DFT results

r²SCAN run on amorphous InGaZnO4 quenched at 3 K/ps, O atom (bonded to 1 In, 1 Ga and 2 Zn at 1.82 to 2.24 Å), pristine structure from quench run 3 (remark: such values missed their lab check; a learned potential made the glass) finished: ¹⁷O quadrupolar coupling constant C_Q = 2.31 MHz, EFG asymmetry parameter η = 0.69